Compound; Symmetry; Theory; Calculated E_gap [eV]
Nb1 O8 Sr4 V1; Cmmm; HSE06; 2.40